[r2SCAN+rVV10] Bi6MnSe10 in R-3m (remark: may be too low, without LO-TO splitting): highest phonon frequency = 188 cm-1
[r²SCAN] dipotassium dodecahydrododecaborate in Fm-3: highest phonon frequency = 2603 cm-1, mean phonon frequency = 978 cm-1, Debye temperature of the mean phonon frequency = 1876 K, widest phonon gap = 1452 cm-1, zero point energy = 181.8 meV/atom, isochoric specific heat at 298 K = 1.12 J/(g K)
[r²SCAN] CrB-type niobium monoboride: highest phonon frequency = 661 cm-1, mean phonon frequency = 397 cm-1, Debye temperature of the mean phonon frequency = 761 K, widest phonon gap = 161 cm-1, zero point energy = 73.8 meV/atom, isochoric specific heat at 298 K = 0.351 J/(g K) [lab value: Debye temperature 566 K (calorimetric, traces of Nb3B2, low-temperature specific heat)]
[r2SCAN+rVV10] CrMoS4 in P-6m2 (remark: may be too low, without LO-TO splitting): highest phonon frequency = 474 cm-1
[r²SCAN] KNaNdNbO5 in P4/nmm: highest phonon frequency = 850 cm-1, highest longitudinal phonon frequency at gamma = 850 cm-1, mean phonon frequency = 309 cm-1, Debye temperature of the mean phonon frequency = 593 K, widest phonon gap = 52 cm-1, zero point energy = 57.5 meV/atom
[r2SCAN+U] La4FeGa3O12 in P-1: highest phonon frequency = 699 cm-1, mean phonon frequency = 311 cm-1, Debye temperature of the mean phonon frequency = 598 K, widest phonon gap = 29 cm-1, zero point energy = 57.9 meV/atom, isochoric specific heat at 298 K = 0.399 J/(g K)
[r2SCAN+rVV10] tricalcium diphosphide in C2/m: highest phonon frequency = 366 cm-1, highest longitudinal phonon frequency at gamma = 366 cm-1, mean phonon frequency = 192 cm-1, Debye temperature of the mean phonon frequency = 369 K, widest phonon gap = 0 cm-1, zero point energy = 35.8 meV/atom
[r2SCAN+rVV10] K2NiVS4 in Fddd: highest phonon frequency = 494 cm-1, highest longitudinal phonon frequency at gamma = 494 cm-1, mean phonon frequency = 202 cm-1, Debye temperature of the mean phonon frequency = 388 K, widest phonon gap = 88 cm-1, zero point energy = 37.6 meV/atom
[r2SCAN+U] BiFeSbO6 in P312 (remark: may be too low, without LO-TO splitting): highest phonon frequency = 656 cm-1
[r²SCAN] ABW-type CsAlSiO4: highest phonon frequency = 1163 cm-1, highest longitudinal phonon frequency at gamma = 1163 cm-1, mean phonon frequency = 445 cm-1, Debye temperature of the mean phonon frequency = 854 K, widest phonon gap = 209 cm-1, zero point energy = 82.8 meV/atom
[r²SCAN] HfGeSe in P4/nmm (remark: may be too low, without LO-TO splitting): highest phonon frequency = 245 cm-1
[r²SCAN] wulfenite (PbMoO4) in I41/a: highest phonon frequency = 895 cm-1, highest longitudinal phonon frequency at gamma = 893 cm-1, mean phonon frequency = 328 cm-1, Debye temperature of the mean phonon frequency = 629 K, widest phonon gap = 356 cm-1, zero point energy = 61.0 meV/atom [lab value: Debye temperature 190 K (from elastic constants)]
[r2SCAN+U] SrMnSeO6 in P312: highest phonon frequency = 742 cm-1, highest longitudinal phonon frequency at gamma = 736 cm-1, mean phonon frequency = 412 cm-1, Debye temperature of the mean phonon frequency = 790 K, widest phonon gap = 54 cm-1, zero point energy = 76.6 meV/atom
[r²SCAN] BaGd2O4 in Fd-3m: highest phonon frequency = 545 cm-1, mean phonon frequency = 256 cm-1, Debye temperature of the mean phonon frequency = 490 K, widest phonon gap = 72 cm-1, zero point energy = 47.5 meV/atom, isochoric specific heat at 298 K = 0.291 J/(g K)
[r²SCAN] Zr2FePdSb2 in I-42d: highest phonon frequency = 288 cm-1, highest longitudinal phonon frequency at gamma = 288 cm-1, mean phonon frequency = 170 cm-1, Debye temperature of the mean phonon frequency = 327 K, widest phonon gap = 0 cm-1, zero point energy = 31.7 meV/atom
[r2SCAN+U+rVV10] CrOCl in Pmmn: highest phonon frequency = 689 cm-1, highest longitudinal phonon frequency at gamma = 660 cm-1, mean phonon frequency = 335 cm-1, Debye temperature of the mean phonon frequency = 644 K, widest phonon gap = 0 cm-1, zero point energy = 62.4 meV/atom